Nb₅SbSe₃ in Cm, #8 / r²SCAN+rVV10 / ρ_calc 7.86 g/cc / energy relative to the most stable decomposition products 48 meV atom⁻¹ / cohesive energy per atom 5.69 eV per atom / total DOS at the Fermi energy 0.43 per eV per atom
LiTi3O4 in Amm2 / r2SCAN meta-GGA / maximum local magnetic moment 0.45 μ_B / μ0M 0.00 T / modulus of the electron spin polarization P(EF) 0.00 % / energy of the lowest non-ferromagnetic order relative to the ferromagnetic state -13 meV per magnetic atom
Sr₃MgCdSb₂Te₂ in P3m1, #156, neutral V_Te, under tellurium-rich conditions / r²SCAN+rVV10 / formation enthalpy 4.8 eV
Cs₂GeCl₄ in Pnma, #62, (103) surface plane / r²SCAN+rVV10 / surface energy per unit area 0.2 J/m²
ordered Sn₀.₅Ge₀.₅Te in R3m, #160, (11-20) surface plane / r2SCAN meta-GGA / surface energy per unit area 0.3 J/m²
SmMgCu in P-62m, #189, (0001) surface plane / r2SCAN meta-GGA / surface energy per unit area 1.1 J/m²
orthorhombic Mn2B in Fddd, (013) surface / r2SCAN meta-GGA / surface energy per unit area 2.6 J/m²
Al₅Mo₇N₁₄ in Cmcm, #63 / r2SCAN meta-GGA / E_f -0.9 eV per atom